Simulation summary

| crystal | case | functional | number of displaced atoms remaining (interstitial, off-site or antisite) | number of same-species replacements | final distance of the primary recoil atom from its original lattice site [Å] |
|---|---|---|---|---|---|
| SiO$_2$ | Si recoil, low-quartz structure, struck atom bound to 4 O, 0 K box of 180 atoms, launched with 61.6 eV of kinetic energy ca. 3° off the [10$\bar{1}$0] direction and 50° off a direct hit on a bonded atom, O lying 4.0 Å ahead at a lateral offset of 1.0 Å, one simulation | r2SCAN molecular dynamics | 12 | 0.00 | 5.6 |